First-principles data

SnI4 adsorbed on the clean Cu(111) surface, coverage 1.14 per nm², reacted: split into SnI2 (on Cu) and 2 × I (on Cu), 2 I-Sn bonds opened by vdW-DF2 -> shortest interfacial Sn-Cu bond, adsorbate Sn to substrate Cu 2.78 angstrom